We ran r2SCAN+rVV10 with HSE06 band edges on C2/c SrAl4O7(100) on C2/c CaAl4O7(100) and found that its valence band lineup (film measured from the substrate) is 0.240 eV and its conduction band lineup (film measured from the substrate) is -0.0478 eV. When a cubic CdS(110)/orthorhombic LaYO3(100) junction is calculated with r2SCAN+rVV10 with HSE06 band edges, the valence band lineup (film measured from the substrate) is 0.756 eV and the conduction band lineup (film measured from the substrate) is -3.49 eV. When an orthorhombic CaSO4(100)/t-HfO2(101) junction is calculated with r2SCAN+rVV10 with HSE06 band edges, the valence band lineup (film measured from the substrate) is -0.456 eV and the conduction band lineup (film measured from the substrate) is 1.46 eV. We ran r2SCAN+rVV10 with HSE06 band edges on a tetragonal InGaAs2(100) [zincblende (110)]/antiferroelectric PbZrO3(100) junction, lattice match 3 and found that its valence band lineup (film measured from the substrate) is 1.17 eV and its conduction band lineup (film measured from the substrate) is -1.81 eV. We ran r2SCAN+rVV10 with HSE06 band edges on a cubic PbSe(110)/tetragonal MnO2(110) junction, lattice match 2 and found that its valence band lineup (film measured from the substrate) is 1.56 eV and its conduction band lineup (film measured from the substrate) is 0.0929 eV. We ran r2SCAN+rVV10 with HSE06 band edges on a rhombohedral Al2O3(0001)/rhombohedral Bi2Te2Se(0001) junction and found that its valence band lineup (film measured from the substrate) is -2.40 eV and its conduction band lineup (film measured from the substrate) is 5.50 eV. We ran r2SCAN+rVV10 with HSE06 band edges on a cubic ZnSe(110)/hexagonal WS2(0001) junction and found that its valence band lineup (film measured from the substrate) is -0.702 eV and its conduction band lineup (film measured from the substrate) is 0.136 eV. We ran r2SCAN+rVV10 with HSE06 band edges on a cubic LiCl(100)/tetragonal AgYTe2(100) junction, lattice match 2 and found that its valence band lineup (film measured from the substrate) is -3.10 eV and its conduction band lineup (film measured from the substrate) is 3.36 eV. We ran r2SCAN+rVV10 with HSE06 band edges on I-42d SiO2(100) on P-4m2 InGaP2(100) [zincblende (110)] and found that its valence band lineup (film measured from the substrate) is -3.85 eV and its conduction band lineup (film measured from the substrate) is 2.20 eV. We ran r2SCAN+rVV10 with HSE06 band edges on Fm-3m Li2O(111) on P63/mmc WS2(0001) and found that its valence band lineup (film measured from the substrate) is 0.159 eV and its conduction band lineup (film measured from the substrate) is 5.32 eV. We ran r2SCAN+rVV10 with HSE06 band edges on a cubic SrF2(111)/hexagonal GaS(0001) junction and found that its valence band lineup (film measured from the substrate) is -3.37 eV and its conduction band lineup (film measured from the substrate) is 3.42 eV. When a tetragonal InGaSb2(100) [zincblende (110)]/tetragonal MgF2(110) junction is calculated with r2SCAN+rVV10 with HSE06 band edges, the valence band lineup (film measured from the substrate) is 6.57 eV and the conduction band lineup (film measured from the substrate) is -2.95 eV.